Simulation summary

We ran DFT-HSE06 on an As(Si)-Si(C) pair in 4H-silicon carbide (4H polytype, charge 0, spin 1/2, on the hexagonal site of C and the quasi-cubic site of Si, about Cs symmetry, nucleus: Si with 3 Si at 2.16 to 2.18 Å and 1 As at 2.21 Å, part of the defect, 2.21 Å from the atom with the most spin) (remark: this charge is never the stable one; rough, as it's sensitive to the k-mesh; the isotropic part lacks core polarization) and found that its A_iso(²⁹Si) is -24.3 MHz and its anisotropic part b of the silicon-29 hyperfine interaction (where A∥ = a + 2b) is -1.24 MHz.